First-principles data

(0001) face of 4H-SiC with a single hydrogen atom on every outermost silicon, MoF6 adsorbed, surface cell area 0.98 nm², p = 10 Pa | transition-state theory on rev-vdW-DF2//r2SCAN+rVV10 (remark: not checked against measurements; an electron probably moves on adsorption; on the hexagonally stacked one of this polytype's two terraces) | log10 of the fractional coverage of physisorbed or chemisorbed intact molecules in equilibrium with the gas at 250 °C, not counting reactions -10.0